formula	symmetry	functional	unscreened Drude ħω_p [eV]	minimum unscreened ħω_p over polarizations [eV]	energy of the lowest plasmon mode [eV]	plasmonic figure of merit −ε′/ε″ at 633 nm	fraction of incident sunlight absorbed by an opaque specimen [%]	daylight transmittance of a 10 nm film [%]
Sc₂Ru₃Ir	P6₃/mmc	r²SCAN	4.00	3.74	9.95	0.20	35	12